First-principles data

Q: What does PBEsol give for TaV2SiC4 in P3m1, trigonal (-2% biaxial strain parallel to (10-10))?
A: The lowest optical phonon at the zone centre (negative if imaginary) is 70.94 cm⁻¹.